CuPTe3 (space group No. 136), -2.25% biaxial strain in the (001) plane, other dimensions held
functional: hybrid DFT (HSE06)
calculated bandgap: 0.0 eV

CdI2-type silicon disulfide (space group No. 164)
functional: r2SCAN+D3(BJ)
D_calc: 2.827 g cm⁻³
average nearest-neighbour interatomic distance: 2.299 angstrom
unit cell dimension a: 3.272 angstrom
lattice constant c: 5.840 angstrom
S-site bond length averaged over the 3 nearest neighbours: 2.299 angstrom
measured: SiS2 (orthorhombic, Ibam): density 2.02 g/cm³

AgCu2I4 (space group No. 111), +2% biaxial strain in the (110) plane, other dimensions held
functional: hybrid DFT (HSE06)
calculated bandgap: 0.0 eV

MgCdHg4S6 (space group No. 8), +0.8% uniaxial strain along [100]
functional: hybrid DFT (HSE06)
unit cell dimension a: 7.257 angstrom
lattice parameter b: 12.42 angstrom
lattice constant c: 6.774 angstrom
D_calc: 6.153 g cm⁻³
average nearest-neighbour interatomic distance: 2.517 angstrom
minimum distance from S to its nearest neighbors: 2.456 angstrom

In4GaAs4Bi (space group R3m)
functional: DFT-PBEsol
calculated bandgap: 0.0 eV

Ca2PdAu3Cd2 (space group No. 156)
functional: HSEsol+SOC
average volume per atom: 21 Å^3/atom

wurtzite beryllium oxide, -3.6% uniaxial strain along [1-100], other dimensions held
functional: DFT-PBEsol
electron effective mass: 0.61 m_e

CsSnBiBr6 (space group P-31c)
functional: DFT (r2SCAN)
electron effective mass: 0.72 m_e

As2InSe4Cl (space group C2/m)
functional: DFT (r2SCAN)
frequency of the lowest Γ-point optical mode (negative values denote imaginary frequencies): -38.19 cm⁻¹

Ta3W (space group No. 71)
functional: DFT-PBEsol
isotropic aggregate VS: 2.126 km s⁻¹
θD from the mean sound velocity: 276.1 K

CePt4In (space group No. 216), +2% biaxial strain in the (001) plane
functional: DFT (r2SCAN)
average volume per atom: 19 Å^3/atom

CaRhBr6 (space group No. 148)
functional: SevenNet-l3i5 (machine-learned potential)
elastic stiffness coefficient c44: 12.17 GPa
Poisson's ratio from the Hill-averaged bulk and shear moduli: 0.320
polycrystalline longitudinal elastic wave velocity vl: 2.803 km s⁻¹
isotropic aggregate VS: 1.443 km s⁻¹
θD from the mean sound velocity: 155.0 K